a single Pt adatom on monolayer h-BN under 3% of biaxial tension by transition-state theory on HSE06//r2SCAN+rVV10 with r2SCAN+rVV10's prefactor (remark: the same calculation in r2SCAN+rVV10 missed its lab check on barriers) → jump rate per path along the easiest diffusion direction at 25 °C 0.87 s⁻¹, jump rate per path along the easiest diffusion direction at 100 °C 260 s⁻¹, jump rate per path along the easiest diffusion direction at 250 °C 170000 s⁻¹, jump rate per path along the easiest diffusion direction at 400 °C 6.1e+06 s⁻¹
a single Sb adatom on Pd(111) by transition-state theory on RPBE with PBEsol's prefactor (remark: the same calculation in r2SCAN+rVV10 missed its lab check on barriers; the slab's magnetism may be an artefact) → jump rate per path along the easiest diffusion direction at 25 °C 2.1e+10 s⁻¹, jump rate per path along the easiest diffusion direction at 100 °C 5.3e+10 s⁻¹
individual O atom on the (110) surface of Cu by transition-state theory on r2SCAN+rVV10 (remark: this method missed its lab check on barriers; only a scale, as the barrier is under 3 kT) → jump rate per path along the easiest diffusion direction at 400 °C 1.9e+11 s⁻¹
single Ag adatom on Au(111) with both in-plane lattice constants reduced by 3% by transition-state theory on r2SCAN+rVV10 (remark: not checked against measurements; only a scale, as the barrier is under 3 kT) → jump rate per path along the easiest diffusion direction at 25 °C 3.2e+11 s⁻¹, jump rate per path along the easiest diffusion direction at 100 °C 4.3e+11 s⁻¹, jump rate per path along the easiest diffusion direction at 250 °C 6.1e+11 s⁻¹, jump rate per path along the easiest diffusion direction at 400 °C 7.3e+11 s⁻¹
individual Na adatom on a bare (1̄11)-oriented monoclinic ZrO₂ substrate by transition-state theory on HSE06//r2SCAN+rVV10 with r2SCAN+rVV10's prefactor (remark: the same calculation in r2SCAN+rVV10 missed its lab check on barriers) → jump rate per path along the easiest diffusion direction at 25 °C 570000 s⁻¹, jump rate per path along the easiest diffusion direction at 100 °C 1.4e+07 s⁻¹, jump rate per path along the easiest diffusion direction at 250 °C 5.3e+08 s⁻¹, jump rate per path along the easiest diffusion direction at 400 °C 4e+09 s⁻¹
a single Ti adatom on Ru(0001) under 3% of biaxial compression by transition-state theory on RPBE with r2SCAN+rVV10's prefactor (remark: not checked against measurements) → jump rate per path along the easiest diffusion direction at 25 °C 8.2e+06 s⁻¹, jump rate per path along the easiest diffusion direction at 100 °C 1.1e+08 s⁻¹, jump rate per path along the easiest diffusion direction at 250 °C 2.1e+09 s⁻¹, jump rate per path along the easiest diffusion direction at 400 °C 1.1e+10 s⁻¹
single germanium adatom on a bare ZrN(100) surface by transition-state theory on rev-vdW-DF2 with r2SCAN+rVV10's prefactor (remark: the same calculation in r2SCAN+rVV10 missed its lab check on barriers; the program warned about an electronic state) → jump rate per path along the easiest diffusion direction at 25 °C 4.1e-12 s⁻¹, jump rate per path along the easiest diffusion direction at 100 °C 2.7e-07 s⁻¹, jump rate per path along the easiest diffusion direction at 250 °C 0.087 s⁻¹, jump rate per path along the easiest diffusion direction at 400 °C 97 s⁻¹
individual Pt atom on the (111) surface of Rh by transition-state theory on r2SCAN+rVV10 with PBEsol's prefactor (remark: this method missed its lab check on barriers; the slab's magnetism may be an artefact) → jump rate per path along the easiest diffusion direction at 25 °C 6.2e+08 s⁻¹, jump rate per path along the easiest diffusion direction at 100 °C 3e+09 s⁻¹, jump rate per path along the easiest diffusion direction at 250 °C 1.8e+10 s⁻¹, jump rate per path along the easiest diffusion direction at 400 °C 4.7e+10 s⁻¹
lone W adatom on the Zn-alloyed Mo(110) surface, with Zn in 25% of top-layer sites by transition-state theory on PBEsol with r2SCAN+rVV10's prefactor (remark: not checked against measurements; the added element's arrangement is assumed) → jump rate per path along the easiest diffusion direction at 25 °C 6.1e-17 s⁻¹, jump rate per path along the easiest diffusion direction at 100 °C 3.3e-11 s⁻¹, jump rate per path along the easiest diffusion direction at 250 °C 0.00011 s⁻¹, jump rate per path along the easiest diffusion direction at 400 °C 0.47 s⁻¹
single Au adatom on one-layer MoTe₂ by transition-state theory on rev-vdW-DF2 with r2SCAN+rVV10's prefactor (remark: the same calculation in r2SCAN+rVV10 missed its lab check on barriers; only a scale, as the barrier is under 3 kT) → jump rate per path along the easiest diffusion direction at 400 °C 1.3e+11 s⁻¹
Ge adatom on single-layer 1T-PtS₂ by transition-state theory on r2SCAN+rVV10 (remark: this method missed its lab check on barriers; the program warned about an electronic state; only a scale, as the barrier is under 3 kT) → jump rate per path along the easiest diffusion direction at 250 °C 1.7e+11 s⁻¹, jump rate per path along the easiest diffusion direction at 400 °C 3e+11 s⁻¹
individual H atom on the (110) surface of Ag by transition-state theory on r2SCAN+rVV10 (remark: this method missed its lab check on barriers; only a scale, as the barrier is under 3 kT) → jump rate per path along the easiest diffusion direction at 250 °C 8.5e+11 s⁻¹, jump rate per path along the easiest diffusion direction at 400 °C 1.6e+12 s⁻¹
a single Cl adatom on W(211) by transition-state theory on r2SCAN+rVV10 with PBEsol's prefactor (remark: this method missed its lab check on barriers; the program warned about an electronic state; the slab's magnetism may be an artefact) → jump rate per path along the easiest diffusion direction at 25 °C 16000 s⁻¹, jump rate per path along the easiest diffusion direction at 100 °C 810000 s⁻¹, jump rate per path along the easiest diffusion direction at 250 °C 7.3e+07 s⁻¹, jump rate per path along the easiest diffusion direction at 400 °C 8.8e+08 s⁻¹
individual B atom on the (0001) surface of Ti by transition-state theory on PBEsol (remark: the same calculation in r2SCAN+rVV10 missed its lab check on barriers; the adatom is metastable, as it's lower once it enters or rearranges the surface; the program warned about an electronic state; the prefactor is assumed, and may be tenfold off) → jump rate per path along the easiest diffusion direction at 25 °C 5.4e+09 s⁻¹, jump rate per path along the easiest diffusion direction at 100 °C 2.8e+10 s⁻¹, jump rate per path along the easiest diffusion direction at 250 °C 2e+11 s⁻¹, jump rate per path along the easiest diffusion direction at 400 °C 6.2e+11 s⁻¹
a single Nb adatom on bare MgO(100) by transition-state theory on rev-vdW-DF2 with r2SCAN+rVV10's prefactor (remark: the same calculation in r2SCAN+rVV10 missed its lab check on barriers) → jump rate per path along the easiest diffusion direction at 25 °C 62 s⁻¹, jump rate per path along the easiest diffusion direction at 100 °C 6700 s⁻¹, jump rate per path along the easiest diffusion direction at 250 °C 1.4e+06 s⁻¹, jump rate per path along the easiest diffusion direction at 400 °C 2.6e+07 s⁻¹
individual Na atom on the (100) surface of Ir by transition-state theory on r2SCAN+rVV10 (remark: this method missed its lab check on barriers) → jump rate per path along the easiest diffusion direction at 25 °C 1.1e+10 s⁻¹, jump rate per path along the easiest diffusion direction at 100 °C 3.2e+10 s⁻¹, jump rate per path along the easiest diffusion direction at 250 °C 1.1e+11 s⁻¹
isolated Mg atom on 2×1-reconstructed Ge(100) with each dimer atom capped by one H by transition-state theory on PBEsol with r2SCAN+rVV10's prefactor (remark: the same calculation in r2SCAN+rVV10 missed its lab check on barriers) → jump rate per path along the easiest diffusion direction at 25 °C 1.1e+07 s⁻¹, jump rate per path along the easiest diffusion direction at 100 °C 1.5e+08 s⁻¹, jump rate per path along the easiest diffusion direction at 250 °C 2.8e+09 s⁻¹, jump rate per path along the easiest diffusion direction at 400 °C 1.4e+10 s⁻¹
individual Ir atom on the (111) surface of Pt by transition-state theory on PBEsol with r2SCAN+rVV10's prefactor (remark: the same calculation in r2SCAN+rVV10 missed its lab check on barriers) → jump rate per path along the easiest diffusion direction at 25 °C 2.4e+06 s⁻¹, jump rate per path along the easiest diffusion direction at 100 °C 4.1e+07 s⁻¹, jump rate per path along the easiest diffusion direction at 250 °C 1e+09 s⁻¹, jump rate per path along the easiest diffusion direction at 400 °C 6.1e+09 s⁻¹
a single F adatom on monolayer 1T-HfS2 by transition-state theory on PBEsol with r2SCAN+rVV10's prefactor (remark: the same calculation in r2SCAN+rVV10 missed its lab check on barriers) → jump rate per path along the easiest diffusion direction at 25 °C 0.13 s⁻¹, jump rate per path along the easiest diffusion direction at 100 °C 68 s⁻¹, jump rate per path along the easiest diffusion direction at 250 °C 87000 s⁻¹, jump rate per path along the easiest diffusion direction at 400 °C 4.6e+06 s⁻¹
adsorbed Ga monomer on fully Cl-capped Si(111) (one Cl per topmost Si) by transition-state theory on HSE06//r2SCAN+rVV10 with r2SCAN+rVV10's prefactor (remark: the same calculation in r2SCAN+rVV10 missed its lab check on barriers; the program warned about an electronic state; may depend on the cell and k-mesh) → jump rate per path along the easiest diffusion direction at 25 °C 8.5e+09 s⁻¹, jump rate per path along the easiest diffusion direction at 100 °C 2.5e+10 s⁻¹, jump rate per path along the easiest diffusion direction at 250 °C 8.4e+10 s⁻¹
individual B atom on the (0001) surface of Hf by transition-state theory on RPBE with PBEsol's prefactor (remark: the same calculation in r2SCAN+rVV10 missed its lab check on barriers; the slab's magnetism may be an artefact) → jump rate per path along the easiest diffusion direction at 25 °C 490 s⁻¹, jump rate per path along the easiest diffusion direction at 100 °C 59000 s⁻¹, jump rate per path along the easiest diffusion direction at 250 °C 1.4e+07 s⁻¹, jump rate per path along the easiest diffusion direction at 400 °C 3e+08 s⁻¹